Computed values

## F adsorbed on clean Rh(100), coverage 7.0 nm⁻², cell area 1.15 nm²
r2SCAN+rVV10 results
remark: its electronic state is in doubt
number of severed backbonds in the slab cell: 0